Within r2SCAN, La₃Y₂In₃ (Immm, orthorhombic) is found to have a density of states at the Fermi level of 1.15 per eV per atom.
Within r2SCAN, PdCu4Zn4 (I4/mmm) is found to have a reflectivity for light of wavelength 450 nm of 46 %, a reflectivity for light of wavelength 550 nm of 70 %, a reflectivity for light of wavelength 633 nm of 85 % and a reflectivity for light of wavelength 650 nm of 87 %.
NaAgNpSe₃ (Cmcm, orthorhombic) was studied in r2SCAN+rVV10, where its electron effective mass for density of states calculations equals 2.9 m₀, its NC (300 K) equals 1.3e+20 per cm³, its energy separation to the next conduction band of the same spin equals 0.02 eV, its effective hole mass equals 3.3 m₀, its density-of-states mass md* for holes equals 4.0 m₀ and its effective density of states at the valence band edge at room temperature equals 2e+20 per cm³.
Within r2SCAN shifted to the HSE06 gap, Rb₂Sb₄O₁₁ (C2/m, monoclinic) is found to have a direct absorption onset at α = 1 μm⁻¹ of 4.40 eV, a theoretical absorption onset relative to the band gap of 0.54 eV, a direct absorption onset at α = 10 μm⁻¹ of 5.10 eV, an absorption coefficient at 589 nm from direct transitions of 0.00 per μm and a η_max of an ideal 0.5 μm thick solar cell (direct transitions only) of 0.0 %.
Within r2SCAN, Zr₂Mn₃Si (P6₃/mmc, hexagonal) is found to have a density of states at the Fermi level of 0.62 per eV per atom.
Sc8IrIn2 (Immm) was studied in r2SCAN, where its net magnetization equals 0.19 T and its spin polarization ratio at the Fermi level equals 47 %.
Within r2SCAN, Fr₂PdC₂ (P3̄m1, trigonal) is found to have an electric field gradient (EFG) Vzz at francium nuclei of 26.5 ×10²¹ V/m², a ηQ(Fr) of 0.00, an electric field gradient (EFG) Vzz at carbon nuclei of -5.03 ×10²¹ V/m² and a ηQ(C) of 0.00.
NiB₂O₄ (I4̄2d, tetragonal) was studied in r2SCAN+U, where its total magnetic moment per atom equals 0.19 Bohr magnetons per atom.
ScGa2Cl5 (C2/c) was studied in r2SCAN+rVV10, where its energy offset between the first and second valence bands equals 0.06 eV.
Within r2SCAN+rVV10, Ca₂SeBr₂ (P3̄m1, trigonal) is found to have an energy offset between the first and second valence bands of 0.00 eV.
Within r2SCAN, SrIrGaSn (R3m, rhombohedral) is found to have a Re εr at 633 nm wavelength of -8.2 and an ε2 at 633 nm of 13.
Y₇Co₂Bi₂ (Imm2, orthorhombic) was studied in r2SCAN, where its number of electrons in occupied 4d states per Y atom equals 2.1, its band center ε_4d − EF of occupied Y states equals -1.47 eV, its number of electrons in occupied 3d states per Co atom equals 7.8, its band center ε_3d − EF of occupied Co states equals -1.86 eV, its number of electrons in occupied 6s states per Bi atom equals 1.6 and its band center ε_6s − EF of occupied Bi states equals -11.15 eV.